Computed values

Formula & Symmetry & Case & Theory & Remark & Ionization potential [eV] \\
\hline
cadmium mercury zinc selenide CdHg2Zn2Se5 & No. 44 & (100) surface, 4.2 Å thick film & hybrid DFT (HSE06) & - & 5.83 \\
KLiS & P63/mmc & (11-20) surface, 10.4 Å film & DFT (PBEsol) & - & 4.32 \\
tin germanide SnGe5 & No. 11 & (010) surface, 8.2 Å film with H-terminated surfaces & hybrid DFT (HSE06) & - & 4.72 \\
potassium indium telluride KInTe2 & No. 140 & (100) surface, 8.6 Å thick film & PBEsol+D3 & - & 5.39 \\
magnesium silver chloride MgAgCl3 & No. 162 & (10-10) surface, 17.0 Å thick film & DFT (r2SCAN) & - & 7.51 \\
Br1 O1 Sc1 & - & isolated sheet & DFT (PBEsol) & - & 7.24 \\
CaAl2Si2-type BaMg2As2 & - & (11-20) surface, 13.4 Å thick film & TASK & - & 4.05 \\
LaSeO3F & P21/m & (010) surface, 14.7 Å film & hybrid DFT (HSE06) & doubtful: the cells may differ in a second way, such as a distortion that only some of them made, so their differences needn't come from the stated change & 7.37 \\